FeGdC2 (Amm2) / r2SCAN (remark: the magnetic order is undecided) / μ0M 0.00 T / absolute value of the spin polarization at EF 0.0 % / energy advantage of parallel spin alignment over the best alternative arrangement -41 meV per magnetic atom